First-principles data

## PbTaF₇ (P2₁)
HSE results
calculated minimum direct energy gap: 6.04 eV

## EuAg5Cd (I-4m2)
r²SCAN results
net magnetic moment μ: 1.03 μ_B/atom

## K₂BeO₂ (P2₁/c)
r²SCAN results
net magnetic moment μ: 0.00 μ_B/atom

## WSe₂ with 10^20 niobium dopant atoms per cubic centimetre, synthesized at 1100 °C with the anion share set to 0.75
Our DFT code (r2SCAN) results
remark: in holes, at the solubility limit
log10 of the doping limit in cm⁻³: 21.08

## (212)-oriented PdPtGe surface (Pnma)
r²SCAN results
electron work function: 4.98 eV

## Ag₂ZnBr₄ (Fd-3m)
r2SCAN+rVV10, at 300 K with vibrations results
mean atomic volume at T = 300 K (r²SCAN, lattice vibrations included): 26.37 Å³ per atom

## (001)-oriented NbIrPt surface (Imm2)
r²SCAN results
surface energy γ: 2.43 J m⁻²

## CuGeI3 (P21/m)
r2SCAN+rVV10 results
mean atomic volume: 31.8 Å³ per atom

## MgCu (Pm-3m)
r²SCAN results
formation energy: -0.06 eV per atom

## (010)-oriented LaNiGa₂ surface (Cmcm)
PET-MAD results
energy of the NH₃ dissociation transition state, optimised and evaluated with a machine-learned interatomic potential: -0.25 eV
MLIP molecular adsorption energy of NH₃ (MLIP-relaxed structures): -0.80 eV
E_ads(dissociated NH₃, adjacent fragments, MLIP//MLIP): -1.64 eV

## Si: silicon with 1 C, 1 F and 1 H added, and 3 Si removed, in charge state −1, structure 0e2451
Our DFT code (PBEsol) results
total energy change from the initial state: -2.73 eV

## BaAuSi (P2₁3)
GGA-PBEsol results
net magnetic moment μ: 0.00 μ_B/atom

## Cs₂SiSe₃ (C2/m)
r2SCAN+rVV10 results
net magnetic moment μ: 0.00 μ_B/atom

## Al₉Ga₂₇N₃₆ containing the Ba–O defect complex
VASP (PBE+U) results
trap energy ET − EV: 0.9574 eV
energy barrier for hole capture: 0.156 eV
log₁₀ of the hole capture coefficient Cp: -8.43 cm³/s
optical emission energy Eem: 2.36 eV

## (001)-oriented SrNi₂Ge₂ surface (I4/mmm), NM calculation
GGA-PBE results
surface energy γ: 0.89 J m⁻²

## NaSn₂O₂F₅ (C2/m)
r2SCAN+rVV10 results
ρ: 3.95 g/cm^3
energy relative to competing phases: 86 meV per atom
cohesive energy Ec: 4.32 eV per atom

## Tl3AsS4 (Pnma), P on S's site
r2SCAN+rVV10 results
room-temperature linewidth of the acceptor emission band: 0.35 eV
defect electron-phonon coupling strength (Huang-Rhys S): 13.7

## Ba4NTe2Cl (P4mm)
r2SCAN+rVV10 results
net magnetic moment μ: 0.00 μ_B/atom

## Th3SnB (Pm-3m), (210) surface
r2SCAN+rVV10 results
surface energy γ: 1.30 J m⁻²

## (001)-oriented Ba₂AuGa surface (Amm2)
r²SCAN results
surface energy γ: 0.35 J m⁻²

## CsLiTl2O4 (P2/m)
r²SCAN results
formation energy: -1.12 eV per atom

## CaSi2B2O8 (Pnma)
G0W0 with the Bethe-Salpeter equation (from r2SCAN) results
calculated G0W0+BSE optical gap: 8.29 eV
lowest direct excitonic transition energy from G₀W₀ and the Bethe–Salpeter equation: 8.29 eV
calculated excitonic binding energy entering the optical bandgap: 0.88 eV

## calcium sulfate (I-42m)
r2SCAN, for its lowest face results
γs: 0.35 J m⁻²
ionisation potential (IP) of the facet: 7.52 eV

## Zr2ReNi (Fm-3m)
r2SCAN+rVV10 results
ρ: 10.39 g/cm^3
energy relative to competing phases: 77 meV per atom
cohesive energy Ec: 6.54 eV per atom
DOS at EF: 0.53 per eV per atom